Simulation summary

| Formula | Space group | Theory | Result |
|---|---|---|---|
| CsAu3 | P6/mmm | r2SCAN meta-GGA | ΔEf -0.25 eV/atom |
| KAg₃Se₂ | #164 | r2SCAN meta-GGA | calculated Kane energy parameter of the lowest vertical band-to-band transition 3.48 eV |